Q: What does PBEsol ΔSCF on r2SCAN+rVV10 geometries give for a surface Ni atom (bonded to 4 Si, and to S of the adsorbate; 0.3 Å above the adsorbate-free surface's top heavy atom) beside intact adsorbed BuSH on bare NiSi(010), in the setting Pnma, whose b is the shortest axis (coverage 0.89 per nm²) (remark: its lab check passed, but had no case like this; the thin slab distorts; the surface is metastable, as it has a lower form; at best metastable, as a reacted form is lower)?
A: The Ni 2p3/2 binding energy shift relative to the substrate peak is -0.61 eV.